Computed values

| Crystal | Symmetry | Case | Functional | Remark | Result |
|---|---|---|---|---|---|
| hexagonal Mg2RhSi | P63/mmc | (10-10)-oriented surface, 10.8 Å film | r2SCAN | - | mean distance to the nearest neighbour 2.543 Å; distance between the film's outermost nuclei 9.540 Å; shortest distance between two atoms 2.313 Å |
| orthorhombic ordered Sn0.75Ge0.25O2 | Pmmm | neutral Sn vacancy (V(Sn)) (site 1 of 3), 24-atom cell, from the pure elements | SCAN | doubtful: it includes the strain energy of another functional's geometry | formation energy 12.92 eV |
| trigonal InGaAl4As6 | P3m1 | neutral Ga vacancy (V(Ga)), 48-atom cell | LDA | doubtful: the moment doesn't fit the electron count, so bands are partly filled on this k-mesh | net spin moment of the cell 0.776 μB; largest spin moment on one atom 0.167 μB |
| Ti2AlC MAX phase | P63/mmc | - | AM05 | - | density of states within about 0.4 eV of the Fermi level 0.401 states/eV per atom |
| tetragonal Y4ScCu5 | P4/mmm | (101)-oriented surface, 13.3 Å film | r2SCAN | - | density of states within about 0.2 eV of the Fermi level 0.665 states/eV per atom |
| orthorhombic Rb2CdPb | Cmcm | substitutional In on the Pb site (In(Pb)), 1 in 8 | LDA | doubtful: it includes the strain energy of another functional's geometry | substitution energy 0.66 eV |
| tetragonal Cs3LaI6 | P42/m | substitutional Sr on the La site (Sr(La)), 1 in 4 | r2SCAN | - | lattice constant a 10.69 Å; lattice constant c 8.855 Å; mean distance from the doped site to its 6 nearest neighbours 3.255 Å; change in volume per atom -0.167 % |
| tetragonal BaAlSiF | P4/nmm | - | PBEsol | without LO-TO splitting | highest zone-center phonon frequency 377 cm⁻¹ |
| trigonal MnFe2Ni | P3m1 | - | PBEsol | - | bulk modulus 256 GPa |
| tetragonal V6MoRu | P4/mmm | substitutional Ti on the vanadium site (Ti(V)) (site 1 of 3), 1 in 24 | r2SCAN | - | substitution energy 0.40 eV |
| monoclinic Be5Zn5S8Te2 | Cm | substitutional Cu on the Zn site (Cu(Zn)) (site 3 of 5), 1 in 10 | HSE06 | - | calculated widest gap near the Fermi level 1.520 eV; calculated gap between filled and empty levels 0.000 eV |
| BaSbSe2F | P21/c | sheet, 2 layers | r²SCAN+rVV10 | - | ionization potential 5.77 eV |